First-principles data

formula & symmetry & theory & result \\
\hline
RbNp$_2$Cl$_8$ & No. 2 & r²SCAN+U & Np atomic magnetic moment μ(Np) 3.33 μ_B \\
C$_7$H$_5$BrO$_2$ & No. 14 & r²SCAN+rVV10 & n(Br 4p) per atom summed over filled states 5.0; centroid of the occupied Br 4p PDOS (E$_{VBM}$ = 0) -2.53 eV \\
CsNaHfF$_6$ & No. 163 & r²SCAN shifted to the HSE06 gap & photon energy at which the direct absorption coefficient reaches 1 μm⁻¹ 9.28 eV; theoretical onset–gap separation (E$_{onset}$ − E$_{gap}$) 0.31 eV; photon energy at which the direct absorption coefficient reaches 10 μm⁻¹ 9.93 eV; linear absorption coefficient (direct transitions, 589 nm) 0.00 per μm; ideal PCE at 0.5 μm absorber thickness (direct transitions only) 0.0 % \\
CaZnOS & Cmc21 & r2SCAN & n(Zn 3d) per atom summed over filled states 9.9; centroid of the occupied Zn 3d PDOS (E$_{VBM}$ = 0) -5.33 eV; n(O 2p) per atom summed over filled states 5.4; centroid of the occupied O 2p PDOS (E$_{VBM}$ = 0) -2.29 eV; n(S 3p) per atom summed over filled states 5.4; centroid of the occupied S 3p PDOS (E$_{VBM}$ = 0) -1.83 eV \\
Sr$_2$Cu$_2$ZrSe$_5$ & No. 12 & r2SCAN & compression modulus 52 GPa \\
YMg$_{16}$Al$_{12}$ & No. 217 & r2SCAN & volume per atom 20 Å3/atom \\
CaIn$_5$S$_8$ & No. 216 & r²SCAN+rVV10 & unscreened plasma frequency 2.52 eV; root mean square (RMS) electron velocity on the Fermi surface 5.28 ×10⁵ m/s; electrical resistivity times electron MFP 41.8 ×10⁻¹⁶ Ω m² \\
LiZn$_2$InTe$_4$ & No. 121 & r²SCAN+rVV10 & minimum Zn–Te interatomic distance 2.65 Å; minimum Li–Te interatomic distance 2.69 Å; minimum In–Te interatomic distance 2.79 Å \\
BaCuHg2F8 & P-1 & r²SCAN+U & volume per atom 15 Å3/atom \\
La$_3$Al$_2$Ge$_3$ & No. 63 & r2SCAN & mean Bader effective charge Q$_B$ of La 1.24 e; mean Bader effective charge Q$_B$ of Al 0.98 e; mean Bader effective charge Q$_B$ of Ge -1.89 e \\
As$_2$Se$_2$S & No. 160 & r²SCAN+rVV10 & electron eff. mass (ab plane) 0.16 m_e; electron m* (∥ c) 0.86 m_e \\
Co$_3$NiSi$_8$ & No. 221 & r2SCAN & N_3d(E$_F$) of Co in states/(eV·Co atom) 0.37; N_3d(E$_F$) of Ni in states/(eV·Ni atom) 0.15; N_3p(E$_F$) of Si in states/(eV·Si atom) 0.17 \\